Computed values

an optimally tuned hybrid (PBE-based) predicts that cubic ClTl (Pm-3m) has a tuned short-range exact-exchange admixture of 35.9 % and a Wannier spread Ω of the orbital used for tuning of 1.99 Å².
r2SCAN+U gives monoclinic Cr3O20V16 (C2/m) a total magnetic moment per atom of 0.1 μ_B/atom.